{"formula": "Y6TeO12", "sg": "R-3", "xc": "HSE06", "computed bandgap [eV]": 4.75}
{"formula": "Sc5SiTe4", "sg": "R-3m", "case": "element: Te", "xc": "r²SCAN+rVV10, harmonic", "single-axis r.m.s. atomic displacement √⟨u²⟩ of Te at T = 298 K (r2SCAN with van der Waals correction) [Å]": 0.0837}
{"formula": "orthorhombic SiTe", "sg": "Cmc2₁, #36", "xc": "perturbation theory (r²SCAN)", "ε∞ used in AMSET": 10.7}
{"formula": "hexagonal Ti₃V₃Si₂B", "sg": "P6̄2m, #189", "xc": "r2SCAN", "remark": "the magnetic order is undecided", "magnetization M [μB/atom]": 0.00}
{"formula": "tetragonal CaMn₂Ge₂", "sg": "I4/mmm, #139", "xc": "r²SCAN+DMFT at 600 K with a fixed double counting", "thermoelectric power factor S²σ of the paramagnetic phase at 600 K from DMFT [μW/(cm K²)]": 0.0}
{"formula": "GdSnTe", "sg": "P4/nmm", "xc": "r2SCAN", "volume per atom [Å3/atom]": 28.9}
{"formula": "Ni₂SiO₄ spinel", "xc": "Meep, on r²SCAN+U with the gap of HSE06", "wire-grid polarizer extinction ratio at 193 nm [dB]": 13.7, "wire-grid polarizer transmittance at 193 nm [%]": 47}
{"formula": "rocksalt YN", "sg": "Fm3̄m, #225", "xc": "r²SCAN with the gap of HSE06, with independent particles", "thin-film extinction coefficient (k) at λ = 365 nm": 0.87, "film refractive index at 365 nm": 2.60}